TiRhCuSn (#216) was studied in DFT (PBEsol) (remark: doubtful: the cell is unstable against strain in DFT), where its C11 equals 165.5 GPa, its C12 equals 176.0 GPa and its C44 equals 70.73 GPa.
Within PET-OMat-S (machine-learned potential), Sc9SbGe6 (P1) (middle pair) is found to have an E(pair) − E(isolated defects) of -0.574 eV.
Within DFT (PBEsol), SrNiGa3 (#107) is found to have a DOS near EF (about ±0.2 eV) of 0.505 states/eV per atom.
The (10-10) surface of Mg3Y3Cu2Ga (P-62m) (6.4 Å film) was studied in DFT (r2SCAN), where its mean distance to the closest neighbouring atom equals 2.778 Å, its film thickness t from the outermost nuclear positions equals 4.957 Å and its smallest interatomic separation equals 2.705 Å.
Within r2SCAN+SOC, a neutral Cu-on-Pt antisite in PtPd4Cu3 (Pmma) (32-atom cell, from the pure elements) (remark: doubtful: it includes the strain energy of another functional's geometry) is found to have a formation enthalpy of 0.0 eV.
Within hybrid DFT (HSE06), the (001) surface of NbSi (P213) (5.0 Å film) is found to have an E_vac − EF of 3.8 eV.
Within DFT (PBEsol), Ag6InAl (11-20) (#148) (7.6 Å thick layer) is found to have a DOS near EF (about ±0.2 eV) of 0.336 states/eV per atom.
Within DFT (PBEsol), CaZrV2O8 (1 0 0) (#119) (10.5 Å thick layer) is found to have an ionization energy of 7.4 eV.
Within hybrid DFT (HSE06), a neutral gallium antisite on the aluminum site (GaAl) in a sheet of GaAlS3 (supercell of 20 atoms) is found to have a thickness d from the bottommost to the topmost atom of 6.794 Å, an average outward relaxation of the first-neighbor shell around the defect of 0.035 Å and a maximum host-atom displacement of 0.055 Å.
Within DFT (PBEsol), Ir5Pt (#123) is found to have a DOS near EF (about ±0.2 eV) of 1.002 states/eV per atom.
Within r2SCAN+SOC, a neutral tin antisite on the thallium site (SnTl) in Tl2Sn2S3 (#15) (supercell of 28 atoms) is found to have a theoretical largest gap near EF of 0.857 eV and a theoretical energy gap between occupied and unoccupied states of 0.000 eV.
Within HSE12s, MgYAu2 (#123) is found to have a theoretical band gap Eg of 0.0 eV.
Within DFT (r2SCAN), InAu2Sb (11-20) (#187) (8.6 Å thick layer) is found to have a mean distance to the closest neighbouring atom of 2.794 Å, a film thickness t from the outermost nuclear positions of 6.842 Å and a smallest interatomic separation of 2.756 Å.
Zr2TiCu (1 1 0) (#123) (8.7 Å thick layer) was studied in DFT (r2SCAN), where its E_vac − EF equals 3.9 eV.
A sheet of PtTa2Se6 (C2/m) (1 layer) was studied in rVV10, where its DOS near EF (about ±0.2 eV) equals 0.161 states/eV per atom.
Within SevenNet-l3i5 (machine-learned potential), Zr3NiCu2Al3 (P-62m) is found to have a cell volume per atom of 17 Å^3/atom.
Within hybrid DFT (HSE06), a copper-for-silver substitution (CuAg) in SrCaAgBi (#216) (on 1 of 8 sublattice sites) (remark: doubtful) is found to have a theoretical largest gap near EF of 0.507 eV and a theoretical energy gap between occupied and unoccupied states of 0.507 eV.
A gallium-for-aluminum substitution (GaAl) (13-fold site) in Mn2FeAl3 (#123) (on 1 of 12 sublattice sites) was studied in DFT (r2SCAN), where its DOS near EF (about ±0.4 eV) equals 0.659 states/eV per atom, its spin polarization ratio near the Fermi energy equals -33.53 %, its M_tot per cell equals 24.21 μB and its maximum local spin moment equals 3.167 μB.
Within PET-MAD-S 1.6+D3(BJ) (machine-learned potential), SnPtS4 (#10) is found to have a mixing energy relative to SnS2 and PtS2 in the P-3m1 structure of 1.512 meV atom⁻¹.
La2HfZrPt2 (0 0 1) (#72) (9.3 Å thick layer) was studied in DFT (r2SCAN), where its E_vac − EF equals 3.0 eV.
Within DFT (r2SCAN), the (110) surface of Fe3Ni8 (C2/m) (9.5 Å film) is found to have a net magnetization of 1.4 μB/atom.
Au2SiTe4 (1 0 1) (#121) (15.6 Å thick layer) was studied in HISS, where its DOS near EF (about ±0.2 eV) equals 0.471 states/eV per atom.
Zr3TiTa6Si8 (P1) was studied in hybrid DFT (HSE06), where its E_f equals -0.9 eV/atom.
A vanadium-for-titanium substitution in tetragonal PTO (#99) (on 1 of 8 sublattice sites) was studied in r2SCAN+rVV10, where its M_tot per cell equals 1 μB and its maximum local spin moment equals 0.745 μB.
RbTlIn2I2Cl2 (#10) was studied in PBEsol0+SOC, where its GH equals 6.05 GPa, its VRH Young's modulus equals 16.23 GPa, its highest phonon frequency at q = 0 for the cell used in the calculation equals 105.7 1/cm, its VRH Poisson's ratio equals 0.342, its vL (polycrystal) equals 2.360 km/s and its transverse elastic wave velocity in the polycrystal equals 1.156 km/s.
Within optPBE-vdW, a neutral selenium vacancy defect (VSe) (site 1 of 4) in Ta3ReSe8 (#44) (24-atom supercell, referenced to the pure elements) (remark: doubtful: it includes the strain energy of another functional's geometry) is found to have a formation enthalpy of 2.9 eV.
A neutral gallium antisite on the phosphorus site (GaP) (site 1 of 2) in Ga4P2AsSb (#6) (supercell of 32 atoms) was studied in hybrid DFT (HSE06), where its theoretical largest gap near EF equals 0.203 eV and its theoretical energy gap between occupied and unoccupied states equals 0.000 eV.
CrRuIrGa (1 1 0) (#216) (6.3 Å thick layer) was studied in DFT (LDA) (remark: not the ground state), where its DOS near EF (about ±0.2 eV) equals 1.250 states/eV per atom, its spin polarization ratio near the Fermi energy equals 37.92 % and its maximum local spin moment equals 2.390 μB.
Within SevenNet-l3i5 (machine-learned potential), V3Rh7 (#12) (remark: doubtful: it relaxed to a cell whose proportions differ from the given one's by over 8%; without LO-TO splitting) is found to have a top zone-centre optical mode of 240 1/cm.
A hafnium-for-zirconium substitution (HfZr) in Zr2S (#194) (on 1 of 16 sublattice sites) was studied in DFT (PBEsol), where its substitutional energy equals 0.1 eV.
Within DFT (PBEsol), the (11-20) surface of BaNiSn2 (R-3m) (4.3 Å film) is found to have a theoretical band gap Eg of 0.0 eV.
Within DFT (LDA), a lead-for-sulfur substitution (PbS) in gallium(II) sulfide (GaS) (#166) (on 1 of 14 sublattice sites) (remark: doubtful: it includes the strain energy of another functional's geometry) is found to have a substitutional energy of 3.7 eV.